First-principles data

Calculations on an O atom (bonded to 2 In and 1 Zn; 2.44 Å from the defect) at interstitial H (charge -1; as a hydroxyl; nearest metals Zn at 2.3 Å, Zn at 2.5 Å, Zn at 2.6 Å, In at 2.7 Å and Ga at 3.3 Å) in InGaZnO4 in the amorphous phase with r²SCAN (remark: such values missed their lab check; a learned potential made the glass; it may ionize in a larger cell; metals trap two of the electrons, and in HSE06 such forms are almost never as stable as charge +1) yield a ¹⁷O quadrupole coupling constant (C_Q) of 4.63 MHz and a quadrupolar asymmetry of 0.15.